RbAuSe (space group Cmcm), +1.5% biaxial strain in the (001) plane by PBEsol -> largest Rb–ligand distance in the first coordination shell 4.086 Å, out-of-plane strain ε_⊥ for the (001) orientation -1.236 %
HfSn3O6 (space group P4/mmm) by HSE06@PBE -> calculated band gap 2.83 eV